Ba4Bi3 [I-43d], +1.5% biaxial strain in the (111) plane, other dimensions held / PW91 (remark: doubtful) / electronic DOS in a window of about ±0.4 eV centered on the Fermi energy: 0.620 states/eV per atom
Rb2HgCrF6 [Fm-3m] / r²SCAN / net magnetic moment μ: 0.25 Bohr magnetons per atom
Na₃As (trisodium arsenide) [P6₃/mmc] / r²SCAN (remark: without LO-TO splitting) / maximum zone-center phonon frequency (no LO-TO splitting): 217 1/cm
β-TaNO, -3.6% [001] uniaxial strain / GLLB-SC (remark: doubtful) / orientationally averaged effective hole mass (harmonic average): 1.228 m_0
Mo (molybdenum) [Im3̄m], -0.75% (001) biaxial strain / RPBE / electronic DOS in a window of about ±0.2 eV centered on the Fermi energy: 0.623 states/eV per atom / Fermi-surface average of v_F: 7.941 10⁵ m/s
Sc₂InGa₂N₅ [R3m] / GGA-PBEsol / enthalpy of formation: -0.84 eV per atom
Cd₄HfSnO₈ [P2/m], -0.5% (010) biaxial strain / MACE-MPA-0 (machine-learned potential) / mean atomic volume: 13.2 Å³/atom
PbIn₂O₄ [Ama2], +0.75% shear deformation between [001] and [010] / r²SCAN / mean nearest-neighbor separation: 2.080 Å / minimum distance from In to its nearest neighbors: 2.042 Å / maximum distance from In to its first-shell neighbors: 2.090 Å
Ca₃SiS [P3m1], at a pressure of 2 GPa / r²SCAN / mean atomic volume: 26.3 Å³/atom
GaAlSb₂ [P3m1], -1.5% (101̄0) biaxial strain / GGA-PBEsol (remark: without LO-TO splitting) / maximum zone-center phonon frequency (no LO-TO splitting): 333 1/cm
In₆GaAs₇ [R3m] / SevenNet-0 (machine-learned potential) / arithmetic mean of the Voigt and Reuss shear moduli: 17.71 GPa / Young's modulus (Voigt–Reuss–Hill average): 46.65 GPa / stiffness matrix element C11: 69.46 GPa / stiffness matrix element C12: 31.54 GPa / stiffness matrix element C13: 28.48 GPa / stiffness matrix element C33: 66.82 GPa
ZrTi₃O₈ [Cmmm], +3% shear deformation between [100] and [010] / PBE0 / calculated band gap E_g: 4.31 eV
scheelite strontium tungsten oxide [I4₁/a], +3.6% [001] uniaxial strain / optB88-vdW / electron effective mass m*: 2.89 m_0
Ga₄PAs₃ [Pc], +3% (010) biaxial strain / GGA-PBEsol / lattice parameter along the a axis: 7.067 Å / b-axis lattice constant: 7.814 Å / c: 7.066 Å / ρ_calc: 4.826 g/cm3 / mean nearest-neighbor separation: 2.430 Å / minimum distance from As to its nearest neighbors: 2.452 Å
Sn7Ge3Si6 [Pm], +3% biaxial strain in the (010) plane / r²SCAN / maximum distance from Ge to its first-shell neighbors: 2.777 Å / strain along the (010) plane normal: -1.749 %
TaRuRhCo [Pmmm], at a pressure of 2.5 GPa / WC / electronic DOS in a window of about ±0.2 eV centered on the Fermi energy: 0.936 states/eV per atom / Fermi-surface average of v_F: 3.744 10⁵ m/s
CuAl₇ [R3̄m] / EAM (force field) / mean atomic volume: 16.1 Å³/atom
Hf3TiN4 [R-3m], +2.4% biaxial strain in the (10-10) plane / GGA-PBE / strain along the (101̄0) plane normal: -1.562 %
ZrTiCoSi₂ [I4̄m2] / GGA-PBE / enthalpy of formation: -0.61 eV per atom
InAl₃P₂As₂ [Pmm2], uniaxial ε_[100] = +1.6%, ε_⊥ = 0 / GLLB-SC / orientationally averaged effective hole mass (harmonic average): 0.303 m_0
hexagonal lanthanum tribromide, -2.4% (0001) biaxial strain / GGA-PBEsol / strain along the (0001) plane normal: 2.501 %
Cr₁₃In₆Ga₇ [R3̄m] / GGA-PBE / maximum atom-resolved spin moment: 2.470 μ_B
RhCuAl2 [P4/mmm] / GGA-PBE / stiffness matrix element C13: 129.7 GPa / stiffness matrix element C33: 182.1 GPa / stiffness matrix element C44: 99.20 GPa / ν_VRH: 0.314 / aggregate compressional wave velocity V_P: 5.876 km s⁻¹ / shear sound speed (polycrystalline): 3.058 km s⁻¹
Zr₂TiMoTe₈ [P2/m] / r2SCAN+rVV10 / electronic DOS in a window of about ±0.4 eV centered on the Fermi energy: 0.513 states/eV per atom